Calculated properties

| Formula | System | Functional | Remark | Result |
|---|---|---|---|---|
| N DB with two Si back bonds near the Si$_3$N$_4$/Al$_{0.25}$Ga$_{0.75}$N interfaces on the polar faces | 1.8 Å into the amorphous Si3N4 from interface 2, the N face, (000-1), of Al0.25Ga0.75N against Si3N4, total charge 0, reaction: among the atoms of N• + H2, a step that breaks N-H and N-H and forms N-Si, N-H and Si-H | HISS | one path at one site in one model; the dangling bond's spin starts on another atom; the products have a lower arrangement; not checked against measurements | FS energy referenced to the separated reactants, neutral dangling bond and gas-phase H$_2$ -0.19 eV |
| perovskite-phase SrTiO$_3$ with Ba occupying 4 of the Sr sites in 8 formula units | one quasi-random cell, (001) film clamped to the lattice of SrRuO3, space group P42mc | DD-PBE0 on r2SCAN+rVV10 geometries | not checked against measurements; for one orientation of the dopants | calculated E$_{gap}$ 3.33 eV |
| aqueous cleavage of the Si-N bond of Si(OPO(OH)2)(OH)2-NHSiH3 (a cluster model of nitride in phosphoric acid) by water (helped by H3PO4) | associative pathway, 3 additional explicit waters, etchant concentration 1 mol/L | LC-ωPBE-D3(BJ)/SMD//B3LYP-D4 | this method missed its lab check | Gibbs free energy of the reactant complex relative to the separated reactants at 25 °C -7.8 kJ mol⁻¹; relative Gibbs energy of TS1 (Si-O formation, 25 °C, separated reactants taken as zero) 13.1 kJ mol⁻¹; Gibbs free energy of the first intermediate (adduct) relative to the separated reactants at 25 °C -8.4 kJ mol⁻¹; ΔG of the second intermediate vs. separated reactants (adduct, 25 °C) -13.3 kJ mol⁻¹; Gibbs energy ΔG of the Si–N bond-breaking transition state TS3 at 25 °C referenced to infinitely separated reactants 0.3 kJ mol⁻¹; ΔG(separated reactants → product complex) at 25 °C -70.0 kJ mol⁻¹ |
| clean Ru(0001) | reaction Me* → CH2* + H* (ligand's decomposition on a metal; following CH4 → Me* + H), 1.01 nm² simulation cell | r2SCAN+rVV10 | - | d(C–H) at the TS (bond cleaved) 1.58 Å; ν$_i$(TS), lower bound 850 1/cm |
| oxygen vacancy (V_O) close to the interface between amorphous Al$_2$O$_3$ and amorphous InGaZn$_4$O$_7$ | distance to interface 2 = 0.4 Å, in a-Al$_2$O$_3$, nearest neighbors 2 × Al, 1 × In | DFT-HSE06 | one site in one model | total spin magnetic moment (q = 0) 0.00 μB; shortest interatomic distance across the vacant site, Al-In, for charge state q = 0 2.84 Å |
| amorphous In-Ga-Zn-O (In:Ga:Zn = 1:4:1) | O atom (bonded to 3 Ga; 3.71 Å from the defect) at interstitial H (charge -1; as a hydroxyl; nearest metals Ga at 2.4 Å, Zn at 2.5 Å, Zn at 2.5 Å, Ga at 2.8 Å and In at 3.0 Å) | DFT-r2SCAN | not checked against measurements; a learned potential made the glass; it may ionize in a larger cell; metals trap two of the electrons, and in HSE06 such forms are almost never as stable as charge +1; without the cell's charged background, about 0.2 eV higher per unit of positive charge; with the core hole its sign may differ | ΔE$_B$(O 1s, initial state) with respect to the pristine-film O average 0.24 eV; initial-state O 1s core-level binding energy shift relative to the same atom in the defect-free structure 0.04 eV |
| amorphous InGaZnO4 | Ga atom (with a share of the trapped electrons; neighbours O at 1.86, 1.87 and 1.99 Å; nearest metal Zn at 2.34 Å; 3.66 Å from the defect) at interstitial H (charge -1; as a hydroxyl; nearest metals Zn at 2.4 Å, Zn at 2.5 Å, Zn at 2.6 Å, In at 2.6 Å and Ga at 2.8 Å) | DFT-r2SCAN | a learned potential made the glass; it may ionize in a larger cell; metals trap two of the electrons, and in HSE06 such forms are almost never as stable as charge +1 | additional s electron count in the atom's sphere compared with its defect-free value 0.12 |
| TiN(111)/orthorhombic Hf$_{0.5}$Zr$_{0.5}$O$_2$/TiN(111) stack with 5.6 additional O atoms per nm² | O atom (bonded to 1 Hf at 2.04 Å and 3 Ti at 2.13 to 2.14 Å; 1.2 Å outside the electrode's outer plane that the polarization points towards) in a stack | LAK ΔSCF on r2SCAN geometries | atoms' shifts narrowly missed their lab check; one small model of the interface; the oxide has a head-to-head domain wall; the oxide's binding energies are probably too high | oxygen 1s photoelectron binding energy E$_b$ below the Fermi level, calibrated to one experimental reference line 531.41 eV |